* monoclinic As₃GeLiSi (space group Cc, no. 9): LDA (remark: doubtful: it includes the strain energy of another functional's geometry) excess enthalpy over a mechanical mixture of Imm2 LiGe₂As₃ and Imm2 LiSi₂As₃ -1.605 meV per atom